{"compound": "surface reaction CH3OH* → CH2OH* + H* over Mo(321) in the presence of 1.8 adsorbed acac groups per nm²", "system": "1.67 nm² cell, acac: acetylacetonate", "method": "RPBE//rev-vdW-DF2", "remark": "the layer has a lower arrangement that the search missed; any barrier to entering the layer is left out", "E_a,app (from the gas-phase reactant) [eV]": 0.50}
{"compound": "formation of CH3C(CH3)OH* and H* from CH3CH(CH3)OH* on the Ru(0001) slab with Cp preadsorbed at a surface density of 1.9 nm⁻²", "system": "slab area 1.59 × 10⁻¹⁴ cm² per cell", "method": "rev-vdW-DF2", "remark": "this method missed its lab check on clean surfaces' barriers; any barrier to entering the layer is left out", "E_a,app (from the gas-phase reactant) [eV]": 0.25}
{"compound": "reaction Rh(EtCp)(cod)* → Rh(cyclo[C(CHCH3)CHCHCHCH])(cod)* + H* on Rh(211) precovered with 7.9 O per nm²", "system": "1.78 nm² cell, cod: 1,5-cyclooctadiene", "method": "rev-vdW-DF2", "remark": "this method missed its lab check on clean surfaces' barriers; the barrier may be too high, as the path starts above the reactants' lowest state; the surface itself rearranges; the layer rearranges into a higher form than its reference, and a lower one may exist; any barrier to entering the layer is left out", "E_a,app (from the gas-phase reactant) [eV]": -0.11}
{"compound": "the reaction Si2H6* → SiH3SiH2* + H* on Si-terminated PtSi(011) (axes b < a < c) precovered with 4.4 PF3 per nm²", "system": "1.58 nm² cell", "method": "r2SCAN+rVV10//rev-vdW-DF2", "remark": "the same calculation in rev-vdW-DF2 missed its lab check on clean surfaces' barriers; the layer has a lower arrangement that the search missed; the barrier may be too high, as the path starts above the reactants' lowest state; counts from the reactant's rearranged layer; the top may be too high, as its layer is in a higher form than the reactant's; the search may have missed a lower arrangement of the layer", "E_a,app (from the gas-phase reactant) [eV]": 0.96, "transition-state destabilisation relative to the clean surface, both energies referenced to the gas (positive = less stable) [eV]": 1.14}
{"compound": "dissociation of Co(CO)3(NO)* into Co(CO)2(NO)* and CO* on the Al/Co-terminated CoAl(110) surface precovered with 17.6 Co atoms per nm²", "system": "slab area 0.91 × 10⁻¹⁴ cm² per cell", "method": "RPBE//rev-vdW-DF2", "remark": "may include the slab's own magnetism; only an estimate, as no saddle converged; further bonds break past the saddle", "E_a,app (from the gas-phase reactant) [eV]": -0.78}
{"compound": "H2O2* dissociation to OOH* and H* on the Ir(111) surface with 1.9 preadsorbed EtCp ligands per nm²", "system": "slab area 1.61 × 10⁻¹⁴ cm² per cell", "method": "r2SCAN+rVV10//rev-vdW-DF2", "remark": "the same calculation in rev-vdW-DF2 missed its lab check on clean surfaces' barriers; any barrier to entering the layer is left out", "E_a,app (from the gas-phase reactant) [eV]": -0.48}
{"compound": "the reaction cyclo[C(CH3)(SiI3)CHCHCHCH]* → cyclo[C(CH3)(SiI2)CHCHCHCH]* + I* on Si-terminated HfSi(210) (axes b < c < a)", "method": "rev-vdW-DF2", "remark": "this method missed its lab check; the barrier may be too low, as DFT didn't follow the whole path; it probably has a faster way to split", "E_a,app (from the gas-phase reactant) [eV]": -2.49}
{"compound": "reaction SiH3N(CH3)2* → N(CH3)2* + SiH3* on Si-terminated MnP-type RhSi(011) (axes b < a < c) precovered with 3.8 PF3 per nm²", "system": "slab area 1.58 × 10⁻¹⁴ cm² per cell", "method": "RPBE//rev-vdW-DF2", "remark": "the barrier may be far too high, as the path may not begin at the reactant's lowest pose; only an estimate, as no saddle converged", "E_a,app (from the gas-phase reactant) [eV]": 1.37, "transition-state destabilisation relative to the clean surface, both energies referenced to the gas (positive = less stable) [eV]": 1.26}
{"compound": "reaction W((CH3)3CN)2(N(CH3)2)2* → W((CH3)3CN)2(CH3NCH2)(N(CH3)2)* + H* on Si-terminated tetragonal WSi2(112)", "method": "r2SCAN+rVV10//rev-vdW-DF2", "remark": "the same calculation in rev-vdW-DF2 missed its lab check", "E_a,app (from the gas-phase reactant) [eV]": -1.70}
{"compound": "reaction Si(CH3)3(N(C(CH3)(NCH3))(CH3))* → Si(CH3)2(N(C(CH3)(NCH3))(CH3))* + CH3* on Ni(111)", "method": "RPBE//rev-vdW-DF2", "E_a,app (from the gas-phase reactant) [eV]": 2.15}
{"compound": "H transfer to the surface (SiH4* → SiH3* + H*) on the Si-terminated (112) slab of tetragonal MoSi2 with a preadsorbed I layer of 6.5 atoms nm⁻²", "system": "slab area 1.24 × 10⁻¹⁴ cm² per cell", "method": "r2SCAN+rVV10//rev-vdW-DF2", "remark": "the same calculation in rev-vdW-DF2 missed its lab check on clean surfaces' barriers; the layer has a lower arrangement that the search missed; the surface itself rearranges", "E_a,app (from the gas-phase reactant) [eV]": 0.91}
{"compound": "reaction Si3H8* → SiH3SiH2SiH2* + H* on Si-terminated C54-TiSi2(111) precovered with 3.9 (Cp) per nm²", "system": "slab area 1.82 × 10⁻¹⁴ cm² per cell", "method": "RPBE//rev-vdW-DF2", "remark": "the layer has a lower arrangement that the search missed; the barrier may be too high, as the path starts above the reactants' lowest state; the barrier may be too low, as DFT didn't follow the whole path", "E_a,app (from the gas-phase reactant) [eV]": 3.03}
{"compound": "TaF5* → TaF4* + F* over Al-terminated Al3Ta(110) in the presence of 7.2 CH3 per nm²", "system": "slab area 1.4 × 10⁻¹⁴ cm² per cell", "method": "r2SCAN+rVV10//rev-vdW-DF2", "remark": "the same calculation in rev-vdW-DF2 missed its lab check on clean surfaces' barriers; the layer has a lower arrangement that the search missed; the saddle has no imaginary mode on a rigid slab; the layer rearranges into a lower form than its reference; any barrier to entering the layer is left out", "E_a,app (from the gas-phase reactant) [eV]": -1.01}
{"compound": "reaction Ni(iPr-dad)2* → Ni(CH3CH(CH3)NCHCHNC(CH3)CH3)(iPr-dad)* + H* on Ni/Si-terminated NiSi(111) precovered with 1.3 N(CH3)2 per nm²", "system": "1.54 nm² cell, iPr-dad: 1,4-diisopropyl-1,4-diazabutadiene", "method": "RPBE//rev-vdW-DF2", "remark": "any barrier to entering the layer is left out", "E_a,app (from the gas-phase reactant) [eV]": 1.64}
{"compound": "the reaction Si2H6* → 2 SiH3* on Si-terminated NiSi2(111) precovered with 7.8 CO per nm²", "system": "1.15 nm² cell", "method": "RPBE//rev-vdW-DF2", "remark": "the layer has a lower arrangement that the search missed; counts from the reactant's rearranged layer; the top may be too high, as its layer is in a higher form than the reactant's; the layer is metastable", "E_a,app (from the gas-phase reactant) [eV]": 2.11, "transition-state destabilisation relative to the clean surface, both energies referenced to the gas (positive = less stable) [eV]": 0.85}
{"compound": "reaction Al(N(CH3)2)3* → Al(N(CH3)2)2* + N(CH3)2* on Al-terminated θ-CuAl2(001) precovered with 15.9 Al per nm²", "system": "slab area 1.83 × 10⁻¹⁴ cm² per cell", "method": "optB88-vdW//rev-vdW-DF2", "remark": "the same calculation in rev-vdW-DF2 missed its lab check on clean surfaces' barriers; the surface itself rearranges", "E_a,app (from the gas-phase reactant) [eV]": -2.07, "transition-state destabilisation relative to the clean surface, both energies referenced to the gas (positive = less stable) [eV]": -0.11}